First-principles data

Compound & Space group & System & Theory & Remark & Zr-91 spin-dipolar hyperfine constant A$_{dip}$ (A∥ = A$_{iso}$ + 2A_dip) [MHz] \\
\hline
ZrSiO4 & I41/amd & vacancy of Zr, charge -3, spin 1/2, about Cs symmetry, nucleus: Zr with 8 O at 2.10 to 2.31 Å, 4.22 Å from the atom with the most spin & DD-PBE0 on HSE06 geometries & this charge is never the stable one; the state is in doubt; the isotropic part lacks core polarization & -0.14 \\